[transition-state theory on HSE06-D3(BJ)//r2SCAN+rVV10 (no better than guessing on published processes)] model Cu native oxide (Cu2O(100), [μ-OH] = 5.6 nm⁻²) vs. a-SiO2 ([OH] = 4.1 nm⁻²), initial uptake of MoCl5 with no inhibitor, precursor pressure of 10 Pa (remark: r2SCAN+rVV10 missed its lab check on sticking probabilities; first steps on ideal surfaces, not a film's selectivity; one patch of a glass that a learned potential made; the slab has a lower form; this approach missed its lab check on selectivity; uptake on SiO2 may be too low; uptake on oxidised Cu may be too high): log10 of the uptake rate ratio, surface-oxidized Cu versus SiO2, 250 °C = 0.3, log10 of the uptake rate ratio, surface-oxidized Cu versus SiO2, 400 °C = 1.1, log10 of the uptake rate ratio, surface-oxidized Cu versus SiO2, 550 °C = 1.6